(100)-oriented silicon with 10.2 × 10¹⁴ chlorine atoms/cm² added to its bare p(2×2) asymmetric-dimer surface, one impact of a neutral 25 eV Xe atom, incident along the normal, aimed at a point 0.1 Å from the highest Si atom, on a line that passes 1.85 Å from Cl 1.0 Å above the top and 0.10 Å from Si at the top, slab at 0 K, depths below the host's highest atom, negative above it
functional: r2SCAN molecular dynamics
remark: one trajectory, not a mean
projectile depth after 69.9 fs: -1.42 Å
projectile depth after 111.8 fs: -1.02 Å
projectile depth after 195.8 fs: -0.70 Å
projectile depth after 279.8 fs: -0.64 Å
projectile depth after 405.8 fs: -1.81 Å
projectile depth after 489.8 fs: -2.98 Å